Simulation summary

amorphous InGaZnO4 of low density (5.53 g/cm³), Zn atom (neighbours O at 1.92, 1.93, 1.99 and 2.01 Å; nearest metal Zn at 3.00 Å; 4.71 Å from the defect) at an O vacancy holding one H (charge 0; as H on metal; the missing O was bonded to 3 In and 1 Ga; nearest metals Ga at 1.9 Å, In at 2.3 Å, In at 2.5 Å, In at 2.8 Å and In at 2.9 Å) by DFT-r2SCAN (remark: a learned potential made the glass; this form is never the stable one in HSE06) → net s spin on the atom (in its PAW sphere) -0.001 electrons, net p spin on the atom (in its PAW sphere) -0.002 electrons, net d spin on the atom (in its PAW sphere) 0.002 electrons
Si-I, nearest-neighbor C_{Si}–N_{Si} pair, charge -1, C3v symmetry, local vibrational mode: the highest of 2, 2-fold degenerate by HSE06 at r²SCAN's lattice → harmonic wavenumber (64-site cell, one k-point) 798 cm-1
β-Ga2O3 (space group C2/m, No. 12), As_{i} center by DFT-r2SCAN (remark: the spin is unsure; a lower state may be missing) → unpaired electrons (charge +5) 0.0, unpaired electrons (charge +3) 0.0, unpaired electrons (charge +1) 0.0, unpaired electrons (charge 0) 1, unpaired electrons (charge -1) 0.0
Mo (space group Im-3m, No. 229), Mo-site Rh impurity at the mixed dislocation (b = 1/2⟨111⟩, character angle 71°), b = 1/2⟨111⟩, line direction ⟨111⟩, slip plane (110), defect spacing of 8.1 Å along the line by DFT-PBEsol (remark: the same calculation in r2SCAN missed its lab check in other metals) → binding energy to the dislocation (positive if they attract) 0.92 eV
HfZrO4 (space group Cmmm, No. 65), In_{Zr} center by DFT-r2SCAN → distance from the In atom to its nearest neighbour, O (charge 0) 2.14 Å, displacement of the In atom from the lattice site (charge 0) 0.08 Å, distance from the In atom to its nearest neighbour, O (charge -1) 2.14 Å, displacement of the In atom from the lattice site (charge -1) 0.00 Å
bond scission of adsorbed CCO that gives C2* and O* on rhodium (111) by rev-vdW-DF2 (remark: not checked against measurements) → reaction energy (each species adsorbed separately) 0.94 eV
Si–Si bond scission by aqueous HF2⁻ in Si(GeH3)2(OH)-SiH3 (SiGe cluster model), 3 additional explicit H₂O, etchant at 1 mol L⁻¹, associative reaction path by r²SCAN-D4/SMD//B3LYP-D4 (remark: this method missed its lab check) → Gibbs energy of the reactant complex relative to the separated reactants (25 °C) 13.1 kJ/mol, Gibbs energy of the first transition state relative to the separated reactants (Si-F forms and 2 H transfers, 25 °C) 46.1 kJ/mol, Gibbs energy of the first intermediate relative to the separated reactants (adduct, 25 °C) 36.7 kJ/mol, Gibbs energy of the second transition state relative to the separated reactants (Si-Si breaks, 25 °C) 75.3 kJ/mol, Gibbs energy of the second intermediate relative to the separated reactants (with the bond broken and a new group on the center, 25 °C) 63.8 kJ/mol, Gibbs energy of the product complex relative to the separated reactants (25 °C) -81.7 kJ/mol
the reaction SiCl2CH3* → SiClCH3* + Cl* on Si-terminated TiSi(210) (axes b < c < a) by rev-vdW-DF2 → Si-Cl distance in the transition state (breaking bond) 2.88 Å, magnitude of the transition state's imaginary frequency (rigid slab) 106 cm-1, net Bader charge on the adsorbate in the transition state -0.82 e, zero-point correction to the forward barrier -0.02 eV
non-crystalline In-Zn oxide of metal composition In:Zn = 1:1, O atom (bonded to 1 In and 3 Zn; 3.95 Å from the defect) at interstitial H (charge +1; as a hydroxyl; nearest metals Zn at 2.5 Å, In at 2.6 Å, In at 2.6 Å, Zn at 2.6 Å and Zn at 2.9 Å) by DFT-r2SCAN (remark: not checked against measurements; a learned potential made the glass; includes a lasting rearrangement of the glass; without the cell's charged background, about 0.2 eV higher per unit of positive charge; with the core hole its sign may differ) → initial-state O 1s binding-energy shift (relative to its element's mean in the defect-free film) 0.07 eV, initial-state O 1s binding-energy shift (relative to the same atom without the defect) 0.02 eV
alpha-quartz SiO2, nearest-neighbor Al_{Si}–S_{O} pair, charge -1, atom: S with 1 Si at 2.03 Å and 1 Al at 2.21 Å, part of the defect by r²SCAN ΔSCF (remark: such values missed their lab check, which had only other elements) → core-level S 2p binding-energy shift (relative to S on O's site at charge 0) -1.79 eV, initial-state part of the S 2p shift (relative to S on O's site at charge 0) -1.76 eV, final-state (screening) part of the S 2p shift (relative to S on O's site at charge 0) -0.03 eV
gas-phase dissociative ionization e⁻ + Al(iBu)Cl2 → AlCl2 + iBu⁺ (rearranged) + 2 e⁻ by B2GP-PLYP-D3(BJ)//ωB97X-D3(BJ) (remark: not checked against measurements) → thermochemical threshold energy at 0 K 9.82 eV
Ge(100)-(2×1), with one SH and one H on each dimer, and every SH on the same side of the row, band of the bend of GeH bonded to three Ge (8 modes per cell), 1.3 nm² cell by rev-vdW-DF2 (remark: not checked against measurements) → infrared intensity (per cell, field normal to the surface) 1.0 km/mol
bare m-HfO2(-111) surface, surface Hf atom (bonded to 6 O, and to Cl of the adsorbate; 1.3 Å below the adsorbate-free surface's top heavy atom; one of 2 alike) beside intact adsorbed BCl3, surface coverage 0.76 nm⁻² by r²SCAN on r²SCAN+rVV10 geometries → Bader charge of Hf (ground state) 2.63 e, Bader charge of Hf (with the core hole, counting its charge) 2.75 e
a-Si3N4 with coverages of 4.3 nm⁻² for F and 4.3 nm⁻² for NH, etch step (*N)2SiF2 + HCl(g) → (*N)SiClF2 + *NH (HCl breaking the Si-N back bond; once the site has reacted with 1 HF), 1.16 nm² slab cell, reaction at the Si with starting bonds of 1.58 and 1.58 Å to F and 1.72 and 1.74 Å to N, of which the 1.72 Å one is cleaved by HSE06-D3(BJ)//r²SCAN+rVV10 (remark: r2SCAN+rVV10 missed its lab check on barriers; its edge-sharing tetrahedra may be unusually reactive; one patch of a glass that a learned potential made; one site of one small amorphous model; the surface is metastable, as it has a lower form) → activation barrier (from the adsorbed state) 1.10 eV, transition-state energy (relative to the separated reactants) 0.75 eV, reverse barrier 1.02 eV
B3 AlAs, Rh_{Al} center by r²SCAN with HSE06 band edges + a polaron self-interaction correction → zero phonon line (electron capture at charge +1) 1.34 eV, relaxation energy (electron capture at charge +1) 0.25 eV, mean phonon energy (electron capture at charge +1) 28 meV, lower bound on the Huang Rhys factor (electron capture at charge +1) 8.9, classical barrier to nonradiative capture (electron capture at charge +1) 1.19 eV, emission width at 300 K (electron capture at charge +1) 0.28 eV
Mo2N(001) slab (β phase, Mo/N termination) with Mo(NH)F adsorbed by optB88-vdW//rev-vdW-DF2 (remark: the same calculation in rev-vdW-DF2 missed its lab check) → formation energy (against Mo(s), HF(g), NH3(g) and H2(g)) -1.63 eV
gas-phase dissociative electron attachment e⁻ + CoCp(C2H4)2 → Co(C2H4)2 + Cp⁻ by B2GP-PLYP-D3(BJ)//ωB97X-D3(BJ) (remark: not checked against measurements; the double hybrid and the other functionals disagree) → thermochemical threshold energy at 0 K 2.94 eV
gas-phase dissociation Si(nPr)Cl → Si(nPr) + Cl by CCSD(T)//ωB97X-D3(BJ) (remark: not checked against measurements) → bond dissociation energy at 0 K 4.49 eV
bare Ru(0001), tricarbonyl(2,3-dimethylbutadiene)ruthenium adsorbed, 1.01 nm² cell by r²SCAN+rVV10 → change in the cell's dipole moment on adsorption (positive if its positive end points outward) 0.56 e Å, change in work function on adsorption -1.03 eV, zero-point correction to the adsorption energy -0.05 eV, harmonic entropy of adsorption (250 °C, 1 bar) -247 J/(mol K)
gaseous MoCp(allyl)(CO)2⁻, doublet, rearranged, anion of: (allyl)dicarbonyl(cyclopentadienyl)molybdenum by ωB97X-D3(BJ) → Hirshfeld charge on the Mo atom 0.36 e, Hirshfeld spin population on the Mo atom 0.66
surface site with coordination number 5 on α-AlF3(01-12), ligand transfer F* + HCOOH → HCOO* + HF, which hands HCOO to a top Al atom (originally bonded to 5 F), A = 1.92 nm² per surface cell by r²SCAN+rVV10 → zero-point correction to the activation barrier (from the adsorbed state) -0.08 eV, zero-point correction to the transition-state energy (relative to the separated reactants) 0.00 eV, zero-point correction to the adsorption energy before reaction 0.08 eV, zero-point correction to the reaction energy (from the separated reactants to the separated products) -0.03 eV
aqueous Ge(OH)3-Cl + F⁻ reaction (Ge–Cl scission), 3 additional explicit H₂O, etchant at 1 mol L⁻¹, associative reaction path by LC-ωPBE-D3(BJ)/SMD//B3LYP-D4 (remark: this method missed its lab check; the change with temperature is unreliable) → log10 of the Eyring rate per bond in s⁻¹ (80 °C, 1 mol/L of etchant) 6.6
gaseous Ir(OAc), name: (acetato)iridium by binary-encounter-Bethe (BEB) theory on Hartree-Fock orbitals with an ωB97M-V threshold (remark: not checked against measurements; its ionization threshold is unsure; Hartree-Fock's electronic state may differ from DFT's; a ground state's spin is unsure) → total electron-impact ionization cross section at 70 eV 13.3 Å², total electron-impact ionization cross section at 100 eV 13.3 Å², total electron-impact ionization cross section at 200 eV 11.0 Å², total electron-impact ionization cross section at 500 eV 6.72 Å², total electron-impact ionization cross section at 1000 eV 4.14 Å²
amorphous oxide with a metal composition of In:Ga:Zn = 1:3:2, O atom (bonded to 2 Ga and 1 Zn; 2.85 Å from the defect) at interstitial H (charge -1; as a hydroxyl; nearest metals Zn at 2.4 Å, In at 2.7 Å, In at 2.8 Å, Ga at 2.8 Å and Ga at 3.0 Å) by DFT-r2SCAN (remark: such values missed their lab check; a learned potential made the glass; it may ionize in a larger cell; metals trap two of the electrons, and in HSE06 such forms are almost never as stable as charge +1) → quadrupole coupling C_Q of ¹⁷O 5.58 MHz, field-gradient asymmetry η 0.47